## rhombohedral TaMo7 [R-3m, no. 166], W_Mo (site 2 of 4), substituted fraction x = 1/28
DFT (r2SCAN) results
a-axis lattice constant: 4.480 Å
lattice constant c: 21.94 Å
average nearest-neighbor distance at the 8-coordinate dopant site: 2.745 Å
per-atom volume change ΔV/V_0: 0.056 %

## orthorhombic FrHO [Cmc21, no. 36]
hybrid DFT (HSE06) results
a-axis lattice constant: 4.498 Å
lattice parameter b: 12.08 Å
lattice constant c: 4.630 Å
ρ: 6.338 g cm⁻³
⟨d_NN⟩: 1.676 Å
mean bond length at the Fr site for 11-fold coordination: 3.296 Å